Simulation summary

NaSrSb (Pnma, orthorhombic)
functional: r2SCAN meta-GGA
density: 4.01 g/cm³
decomposition energy (negative if stable): 7 meV per atom
atomisation energy per atom: 2.83 eV per atom

Mg2CoFe3O6 (C2/m, monoclinic)
functional: r2SCAN+U
density: 5.20 g/cm³
decomposition energy (negative if stable): 48 meV per atom

ZnCo(SeO3)2 (C2, monoclinic)
functional: r2SCAN+U
density: 3.80 g/cm³
decomposition energy (negative if stable): 46 meV per atom

Pt2RhSi (C2/m, monoclinic)
functional: r2SCAN meta-GGA
density: 15.13 g/cm³
decomposition energy (negative if stable): 24 meV per atom
atomisation energy per atom: 5.92 eV per atom
density of states at the Fermi level: 0.74 per eV per atom

KNaBe2N2 (Aea2)
functional: r2SCAN meta-GGA
density: 2.27 g/cm³
decomposition energy (negative if stable): 40 meV per atom
atomisation energy per atom: 3.87 eV per atom

Ag2WSe4 (I-42m, tetragonal)
functional: vdW-DF-cx
density: 6.56 g/cm³
decomposition energy (negative if stable): 135 meV per atom

RbAlO2 (Fd-3m)
functional: r2SCAN meta-GGA
density: 3.71 g/cm³
decomposition energy (negative if stable): 17 meV per atom
atomisation energy per atom: 5.27 eV per atom

LiPtAu2O4 (P2/m)
functional: r2SCAN meta-GGA
density: 11.21 g/cm³
decomposition energy (negative if stable): 4 meV per atom
density of states at the Fermi level: 0.45 per eV per atom

GaVO4 (I-4, tetragonal)
functional: r2SCAN meta-GGA
density: 2.63 g/cm³
atomisation energy per atom: 5.44 eV per atom

ScAu2Al (Fm-3m)
functional: GGA-PBE
density: 10.77 g/cm³
decomposition energy (negative if stable): 5 meV per atom
atomisation energy per atom: 4.12 eV per atom
density of states at the Fermi level: 0.48 per eV per atom

half-Heusler ScPtSn
functional: r2SCAN meta-GGA
density: 9.18 g/cm³
decomposition energy (negative if stable): -125 meV per atom
atomisation energy per atom: 5.43 eV per atom
density of states at the Fermi level: 0.87 per eV per atom

ScReC2 (Pnma, orthorhombic)
functional: r2SCAN meta-GGA
density: 9.35 g/cm³
decomposition energy (negative if stable): 105 meV per atom
atomisation energy per atom: 7.04 eV per atom
density of states at the Fermi level: 0.13 per eV per atom

ReMn6Ir6 (P4/mmm, tetragonal)
functional: r2SCAN meta-GGA
density: 15.41 g/cm³
decomposition energy (negative if stable): 34 meV per atom
atomisation energy per atom: 5.77 eV per atom
density of states at the Fermi level: 0.49 per eV per atom

RbHoO2 (R-3m)
functional: GGA-PBE
density: 6.79 g/cm³
decomposition energy (negative if stable): -76 meV per atom

Ag2ZnSiO4 (Pc, monoclinic)
functional: r2SCAN meta-GGA
density: 5.97 g/cm³
decomposition energy (negative if stable): 15 meV per atom
atomisation energy per atom: 4.51 eV per atom

YbCuGa3 (C2/m)
functional: GGA-PBE
density: 8.00 g/cm³
decomposition energy (negative if stable): 8 meV per atom
atomisation energy per atom: 3.02 eV per atom
density of states at the Fermi level: 0.54 per eV per atom

ScZr4NbAl2 (I4/mmm, tetragonal)
functional: r2SCAN meta-GGA
density: 5.70 g/cm³
decomposition energy (negative if stable): 49 meV per atom
atomisation energy per atom: 5.31 eV per atom
density of states at the Fermi level: 0.82 per eV per atom

CuAsO4 (C2/c, monoclinic)
functional: r2SCAN meta-GGA
density: 4.15 g/cm³
decomposition energy (negative if stable): 57 meV per atom
atomisation energy per atom: 3.98 eV per atom

PaPS (I4/mmm, tetragonal)
functional: r2SCAN+rVV10
density: 8.48 g/cm³
decomposition energy (negative if stable): 6 meV per atom
atomisation energy per atom: 6.04 eV per atom
density of states at the Fermi level: 0.91 per eV per atom

PtI4 (Fdd2, orthorhombic)
functional: r2SCAN+rVV10
density: 6.97 g/cm³
atomisation energy per atom: 2.44 eV per atom
density of states at the Fermi level: 0.776 per eV per atom
measured: PtI4 (I41/a): density = 6.064 g/cm³; PtI4 (phase not stated): cohesive energy = 2.22 eV per atom (heats of formation)

Nd(OH)3·H2O (Pnma)
functional: GGA-PBEsol
density: 3.94 g/cm³

AgIrF7 (C2/m, monoclinic)
functional: r2SCAN meta-GGA
density: 4.55 g/cm³
decomposition energy (negative if stable): 55 meV per atom
atomisation energy per atom: 3.31 eV per atom

Pd2S3Br (C2/m)
functional: r2SCAN+rVV10
density: 5.22 g/cm³
decomposition energy (negative if stable): 25 meV per atom
atomisation energy per atom: 3.60 eV per atom

Bi2O2S (Pnnm, orthorhombic)
functional: r2SCAN meta-GGA
density: 8.87 g/cm³
decomposition energy (negative if stable): -29 meV per atom
atomisation energy per atom: 3.68 eV per atom